Calculated properties

With LDA, we obtain for Zr2Ge (I4/mcm) a formation energy from the elements of -0.8 eV atom⁻¹. Calculations on ordered W₀.₅Mo₂.₅Nb (I4/mmm, tetragonal) with PET-OMAD-S (machine-learned potential) yield a formation energy from the elements of -0.1 eV atom⁻¹. Calculations on Ti₂AgAs₃ (P4̄m2, tetragonal) with PBEsol yield a formation energy from the elements of -0.5 eV atom⁻¹. With r2SCAN, we obtain for ordered Ba₀.₂Sr₀.₄Ca₀.₄O (C2/m, monoclinic) a formation energy from the elements of -3.0 eV atom⁻¹. With rVV10, we obtain for ordered Al₀.₂₅In₀.₇₅OCl (Fmm2, orthorhombic) a formation energy from the elements of -1.8 eV atom⁻¹. With PET-OMAD-S (machine-learned potential), we obtain for ordered In₀.₅Al₀.₅Se (C2/c, monoclinic) a formation energy from the elements of -0.6 eV atom⁻¹. With PBEsol, we obtain for AgGeSeF (P4/nmm, tetragonal) a formation energy from the elements of -0.7 eV atom⁻¹. Calculations on ZrScSi₂As₂ (P4mm, tetragonal) with r2SCAN yield a formation energy from the elements of -0.7 eV atom⁻¹. Calculations on AuPdZr₄ (I422, tetragonal) with PBEsol yield a formation energy from the elements of -0.5 eV atom⁻¹. Calculations on C₃Si₁₁ (R3m, rhombohedral) with PET-OMAD-S (machine-learned potential) yield a formation energy from the elements of 0.2 eV atom⁻¹. Calculations on ZnLiRbS₂ (C2/c, monoclinic) with mBEEF yield a formation energy from the elements of -1.3 eV atom⁻¹. With r2SCAN, we obtain for IrFe₅ (Cmmm, orthorhombic) a formation energy from the elements of -0.1 eV atom⁻¹.